Simulation summary

Calculations on a F_O-N_O pair in monoclinic hafnium dioxide (charge 0, on the O site with 3 Hf at 2.04 to 2.14 Å and the O site with 4 Hf at 2.14 to 2.25 Å, atom: Hf with 5 O at 2.05 to 2.23 Å, 1 N at 2.11 Å and 1 F at 2.31 Å, 2.1 Å from the defect) with DFT (r2SCAN) yield a Bader charge of Hf (ground state) of 2.60 e and a change in the Bader charge of Hf (from the perfect crystal) of -0.05 e. Calculations on a Hf atom (in C6H20Hf2N3O3; bonded to 3 O, and to 2 O of the surface) of the adsorbed product of the step Hf-O-H* + Hf(NMe2)4 → Hf-O-Hf(NMe2)3* + HNMe2 (earlier: HfCl4 binds at O-H and loses Cl as HCl, then H2O replaces the grafted group's Cl with OH, releasing HCl (three times)) on SiO2(101) (α-cristobalite, single SiOH: 4.9 nm⁻²) (0.61 nm⁻² coverage) with r2SCAN on r2SCAN+rVV10 geometries (remark: the product may have lower forms; less sure, as electrons probably drifted into a level that the hole pulls down) yield a Bader charge of Hf (with the core hole, counting its charge) of 2.75 e and an adsorbate's gain of Bader electrons with the core hole (which overstates the charge transfer) of 0.29.